Calculated properties

Ni2GeSi (space group Pmn2_1), uniaxial ε_[100] = -3.6%, ε⊥ = 0; GGA-PBE; avg. NN distance rNN 2.305 angstrom; distance from nickel to the closest atom in its first coordination shell 2.262 angstrom; first-shell Ni bond distance (max.) 2.894 angstrom
Fe4Co3Ni (space group P4/mmm), uniaxial ε_[110] = +1.5%, ε⊥ = 0; GGA-PBE; avg. NN distance rNN 2.473 angstrom; distance from nickel to the closest atom in its first coordination shell 2.482 angstrom; first-shell Ni bond distance (max.) 2.482 angstrom
BeCo2Si (space group Fm-3m), with the lattice vectors of MnCo2Si; GGA-PBEsol; avg. NN distance rNN 2.407 angstrom; average distance from the Be site to its 8 nearest neighbors 2.407 angstrom
TiSnSe4, sheet, isotropic in-plane strain of +1.6%; GGA-PBE; avg. NN distance rNN 2.627 angstrom; vertical height h between the lowest and highest atoms 3.103 angstrom; distance from titanium to the closest atom in its first coordination shell 2.604 angstrom; first-shell Ti bond distance (max.) 2.611 angstrom
GeSi5N8 (space group Pm), uniaxial ε_[001] = -2.25%, ε⊥ = 0; GGA-PBE; avg. NN distance rNN 1.735 angstrom; distance from germanium to the closest atom in its first coordination shell 1.798 angstrom; first-shell Ge bond distance (max.) 1.835 angstrom
InGaPSb (space group Pmm2), under biaxial strain of +2% in the (001) plane, other dimensions fixed; GGA-PBEsol; avg. NN distance rNN 2.555 angstrom; distance from phosphorus to the closest atom in its first coordination shell 2.483 angstrom; first-shell P bond distance (max.) 2.604 angstrom
NiTe, sheet, isotropic in-plane strain of +2.4%; GGA-PBE; avg. NN distance rNN 2.496 angstrom; vertical height h between the lowest and highest atoms 3.534 angstrom; distance from tellurium to the closest atom in its first coordination shell 2.496 angstrom; first-shell Te bond distance (max.) 2.520 angstrom
Ba2ZrHfO6 (space group P4/mmm), on the lattice of Ba2ZrTiO6; GGA-PBEsol; avg. NN distance rNN 2.201 angstrom; average distance from the Hf site to its 6 nearest neighbors 2.032 angstrom
Ca2ZrTiO6 (space group P4/mmm), with the lattice vectors of Sr2ZrTiO6; GGA-PBE; avg. NN distance rNN 2.146 angstrom; average distance from the Ca site to its 12 nearest neighbors 2.878 angstrom
SnSe2, sheet, uniaxial ΔL/L0 = +1.2% along the in-plane direction orthogonal to a shortest lattice vector; GGA-PBE; avg. NN distance rNN 2.744 angstrom; vertical height h between the lowest and highest atoms 3.181 angstrom; distance from selenium to the closest atom in its first coordination shell 2.744 angstrom; first-shell Se bond distance (max.) 2.763 angstrom; in-plane lateral strain -0.277 %
HfTi3AlN3 (space group P-3m1), +3.6% uniaxial strain along [0001], other dimensions held; DFT-LDA; avg. NN distance rNN 2.205 angstrom; distance from titanium to the closest atom in its first coordination shell 2.063 angstrom; first-shell Ti bond distance (max.) 2.139 angstrom
Cd2YCP (space group P4mm), with the lattice vectors of Mg2YCP; r2SCAN meta-GGA; avg. NN distance rNN 2.323 angstrom; average distance from the Cd site to its 2 nearest neighbors 2.142 angstrom
ThCr2Si2-type LaCo2P2, with the lattice vectors of SrCo2P2; GGA-PBEsol; avg. NN distance rNN 2.387 angstrom; average distance from the La site to its 22 nearest neighbors 3.425 angstrom
CoCu (space group P-6m2), +2% uniaxial strain along [11-20], other dimensions held; GGA-PBEsol; avg. NN distance rNN 2.473 angstrom; distance from cobalt to the closest atom in its first coordination shell 2.473 angstrom; first-shell Co bond distance (max.) 2.542 angstrom
K2NiF4-type Sr2SnO4 (space group I4/mmm), under biaxial strain of +1.6% in the (110) plane, other dimensions fixed; r2SCAN meta-GGA; avg. NN distance rNN 2.177 angstrom; distance from tin to the closest atom in its first coordination shell 2.048 angstrom; first-shell Sn bond distance (max.) 2.084 angstrom
W3MoS2Se6 (space group P3m1), uniaxial ε_[11-20] = +2.4%, ε⊥ = 0; PBE+D3(BJ); avg. NN distance rNN 2.489 angstrom; distance from molybdenum to the closest atom in its first coordination shell 2.517 angstrom; first-shell Mo bond distance (max.) 2.533 angstrom